[r²SCAN] Sc5Os4In (P4/m), (120) surface: γ_surf = 2.0 J/m2
[r²SCAN] TaNb5Se8 (Pm), (100) surface: γ_surf = 0.6 J/m2
[r²SCAN] GaCrO3 (01-12) (R3c, #161) (remark: may be polar): γ_surf = 1.6 J/m2
[r²SCAN] Cu5Ge (C2/m), (001) surface: γ_surf = 0.7 J/m2
[r²SCAN+rVV10] yttrium fluorosulfide (111) (P2_13, #198): γ_surf = 0.9 J/m2
[r²SCAN] Ti3Pt2CuInSn2 (110) (Imm2, #44) (remark: may be polar): γ_surf = 1.9 J/m2
[r²SCAN] Sr4Ru3O12 (0001) (R-3, #148): γ_surf = 0.6 J/m2
[r²SCAN+rVV10] HfGeTe (001) (P4/nmm, #129): γ_surf = 0.3 J/m2
[PBEsol] Ti2Al5Ge (Cmmm), (001) surface: γ_surf = 1.6 J/m2
[r²SCAN] Pt3GaGe5 (011) (Pmn2_1, #31): γ_surf = 0.9 J/m2
[r²SCAN] Na11CuC12O12N12 (111) (C2, #5): γ_surf = 0.3 J/m2
[r²SCAN+rVV10] RbYS2 (0001) (R-3m, #166): γ_surf = 0.6 J/m2